First-principles data

formula, case, theory, remark, result
t-Hf0.5Zr0.5O2 (space group P42/nmc) co-doped with 3.12% Y and 3.12% Sc on cation sites plus 1.56% compensating V_O per O site, "stress-free, Hf15Zr15YScO63 SQS supercell, one configuration", r2SCAN+rVV10, this method missed its lab check, average low-frequency dielectric constant at constant strain 51.3; lowest eigenvalue of the clamped static dielectric tensor 19.0; intermediate principal value of the clamped static dielectric tensor 63.9; largest principal static εr at constant strain 71.0
tetragonal polymorph of ZrO2 (P42/nmc) with titanium replacing 6.25% of the host cations, "in-plane cell vectors of the polar phase's (001) plane scaled by 0% biaxial strain, own orientation of lowest energy, one special quasi-random Zr30Ti2O64 cell", r2SCAN+rVV10, this method missed its lab check, average low-frequency dielectric constant at constant strain 49.9; ε⊥ at constant strain (4-fold axis in-plane) 69.1; lowest eigenvalue of the clamped static dielectric tensor 18.4; intermediate principal value of the clamped static dielectric tensor 53.0; largest principal static εr at constant strain 78.3
tetragonal (P42/nmc) ZrO2 co-doped with 3.12 at.% Ga and 3.12 at.% Nb (cation basis), "stress-free, Zr30GaNbO64 SQS supercell, one configuration", r²SCAN, the same calculation in r2SCAN+rVV10 missed its lab check, average low-frequency dielectric constant at constant strain 58.3; lowest eigenvalue of the clamped static dielectric tensor 18.2; intermediate principal value of the clamped static dielectric tensor 76.9; largest principal static εr at constant strain 79.8
tetragonal (P42/nmc) Hf0.5Zr0.5O2 with Ce on 12.5% of the cation sites, "clamped to the polar phase's (111) plane at 0% biaxial strain, in its own lowest orientation, one quasi-random Hf14Zr14Ce4O64 cell", r2SCAN+rVV10, "this method missed its lab check; the tetragonal cell is distorted, and is tetragonal only on average", "average low-frequency dielectric constant at constant strain 38.9; static ε^S33 in the film frame, fourfold axis at ~55° to the film normal 37.3; lowest eigenvalue of the clamped static dielectric tensor 22.2; intermediate principal value of the clamped static dielectric tensor 45.4; largest principal static εr at constant strain 49.0"
tetragonal (P42/nmc) Hf0.5Zr0.5O2 with Ga on 6.25% of the cation sites and compensating vacancies on 1.56% of the O sites, "stress-free, one quasi-random Hf15Zr15Ga2O63 cell", r²SCAN, "the same calculation in r2SCAN+rVV10 missed its lab check; the tetragonal cell is distorted, and is tetragonal only on average; linear only in small fields", average low-frequency dielectric constant at constant strain 41.8; lowest eigenvalue of the clamped static dielectric tensor 19.1; intermediate principal value of the clamped static dielectric tensor 46.1; largest principal static εr at constant strain 60.2
tetragonal (P42/nmc) Hf0.5Zr0.5O2 co-doped with 12.5 at.% Gd and 12.5 at.% Ta (cation basis), "stress-free, Hf12Zr12Gd4Ta4O64 SQS supercell, one configuration", r²SCAN, "the same calculation in r2SCAN+rVV10 missed its lab check; the tetragonal cell is distorted, and is tetragonal only on average", average low-frequency dielectric constant at constant strain 47.4; lowest eigenvalue of the clamped static dielectric tensor 23.1; intermediate principal value of the clamped static dielectric tensor 47.0; largest principal static εr at constant strain 72.0
perovskite BaZrO3:Ca (2 Ca_Ba per 8 f.u.), "one quasi-random cell, stress-free, space group Pmm2, pseudocubic axes a ≤ b ≤ c, single domain at 0 K and fixed strain", PBEsol, "the same calculation in r2SCAN+rVV10 missed its lab check; the perovskite cell's tilts and polarity may come from its cation order; the cell is polar, so this may be a frozen ferroelectric's response", ⟨εs⟩ 52.5; zero-frequency relative permittivity along a 60.4; static dielectric constant along b 49.7; static permittivity parallel to the c axis 47.2
"polar orthorhombic (Pca21) ZrO2 with La on 12.5% of the cation sites and compensating vacancies on 3.12% of the O sites, with the dopants clustered on neighbouring sites", "stress-free, Zr28La4O62 cell", r²SCAN, the polar phase is strongly distorted, "average low-frequency dielectric constant at constant strain 37.6; static dielectric constant for E ∥ a (long axis), clamped cell 28.9; clamped static relative permittivity along b 32.1; clamped static relative permittivity along the polar axis c 52.0"
monoclinic (P21/c) HfO2 with Gd on 12.5% of the cation sites and compensating vacancies on 3.12% of the O sites, "clamped to the polar phase's (001) plane at +2% biaxial strain, in its own lowest orientation, one quasi-random Hf28Gd4O62 cell", r²SCAN, not checked against measurements, "average low-frequency dielectric constant at constant strain 17.9; clamped out-of-plane static permittivity, with the long and twofold axes both in the film plane 19.9; one third of the trace of the optical dielectric tensor 4.44; lowest eigenvalue of the clamped static dielectric tensor 15.6; intermediate principal value of the clamped static dielectric tensor 18.1; largest principal static εr at constant strain 19.9"
perovskite SrTiO3:Ca (4 Ca_Sr per 8 f.u.), "one quasi-random cell, (001) film clamped to the lattice of LaNiO3, space group Pm, pseudocubic axes a ≤ b, single domain at 0 K and fixed strain", PBEsol, "the same calculation in r2SCAN+rVV10 missed its lab check; the perovskite cell's tilts and polarity may come from its cation order; for one orientation of the dopants; the cell is polar, so this may be a frozen ferroelectric's response; omits the quantum motion that keeps real SrTiO3 non-polar", ⟨εs⟩ 91.3; static dielectric constant εs normal to the film plane 44.2; zero-frequency relative permittivity along a 101; static dielectric constant along b 129; static permittivity parallel to the c axis 44.2
Ba-doped monoclinic ZrO2 (P21/c) with Ba on 6.25% of cation sites and charge-compensating vacancies on 3.12% of O sites, "in-plane cell vectors of the polar phase's (111) plane scaled by 0% biaxial strain, own orientation of lowest energy, one special quasi-random Zr30Ba2O62 cell", r²SCAN, not checked against measurements; the monoclinic phase is strongly distorted, "average low-frequency dielectric constant at constant strain 22.5; clamped out-of-plane static dielectric constant, long axis tilted ~55° and 2-fold axis ~55° from the film normal, the normal lying within the obtuse angle 25.1; one third of the trace of the optical dielectric tensor 4.98; lowest eigenvalue of the clamped static dielectric tensor 20.1; intermediate principal value of the clamped static dielectric tensor 22.1; largest principal static εr at constant strain 25.4"
"SrTiO3 perovskite (1 Y replacing Ti, 1 H interstitial, 4-f.u. cell)", "lowest-energy configuration found, zero stress, space group P1, pseudocubic axes a ≤ b ≤ c, single-domain response at 0 K and constant strain", r2SCAN+rVV10 with PBEsol's Born charges and ε∞, "this method missed its lab check; the cell is polar, so this may be a frozen ferroelectric's response; omits the quantum motion that keeps real SrTiO3 non-polar", ⟨εs⟩ 54.8; zero-frequency relative permittivity along a 76.6; static dielectric constant along b 65.4; static permittivity parallel to the c axis 22.5
rutile TiO2 with 1 Sc for Ti and 1 Cl for O in 8 formula units, "lowest arrangement found, stress-free, space group Cm, the ideal rutile cell's axes a ≤ b, single domain at 0 K and fixed strain", PBEsol, "the same calculation in r2SCAN+rVV10 missed its lab check; the cell is polar, so this may be a frozen ferroelectric's response; undoped rutile TiO2 comes out much too soft", ⟨εs⟩ 71.4; zero-frequency relative permittivity along a 82.4; static dielectric constant along b 72.2; static permittivity parallel to the c axis 59.7
monoclinic (P21/c) Hf0.5Zr0.5O2 with Zn on 3.12% of the cation sites and compensating vacancies on 1.56% of the O sites, "clamped to the polar phase's (001) plane at 0% biaxial strain, in its own lowest orientation, one quasi-random Zr16Hf15ZnO63 cell", LDA, not checked against measurements, "average low-frequency dielectric constant at constant strain 18.3; zero-frequency out-of-plane permittivity, strain-clamped, with the long axis along the film normal and an in-plane twofold axis 15.4; one third of the trace of the optical dielectric tensor 5.12; lowest eigenvalue of the clamped static dielectric tensor 15.1; intermediate principal value of the clamped static dielectric tensor 19.5; largest principal static εr at constant strain 20.3"
tetragonal (P42/nmc) HfO2 with Sr on 3.12% of the cation sites and compensating vacancies on 1.56% of the O sites, "clamped to the polar phase's (111) plane at +3% biaxial strain, in its own lowest orientation, one quasi-random Hf31SrO63 cell", PBEsol, "the same calculation in r2SCAN+rVV10 missed its lab check; the tetragonal cell is distorted, and is tetragonal only on average", "average low-frequency dielectric constant at constant strain 26.4; static ε^S33 in the film frame, fourfold axis at ~55° to the film normal 22.4; lowest eigenvalue of the clamped static dielectric tensor 21.5; intermediate principal value of the clamped static dielectric tensor 26.8; largest principal static εr at constant strain 31.0"
"tetragonal (P42/nmc) Hf0.5Zr0.5O2 with La on 3.12% of the cation sites, Y on 3.12% of the cation sites and compensating vacancies on 1.56% of the O sites", "stress-free, one quasi-random Hf15Zr15LaYO63 cell", r2SCAN+rVV10, "this method missed its lab check; the tetragonal cell is distorted, and is tetragonal only on average; the cell is held, and may deform if free; linear only in small fields", average low-frequency dielectric constant at constant strain 44.6; lowest eigenvalue of the clamped static dielectric tensor 20.8; intermediate principal value of the clamped static dielectric tensor 45.4; largest principal static εr at constant strain 67.5